Calculated properties

[HISS+SOC] TaRh2Ga (space group P4/mmm), (110) surface, 4.1 Å film: density of states within about 0.2 eV of the Fermi energy = 0.548 states/eV per atom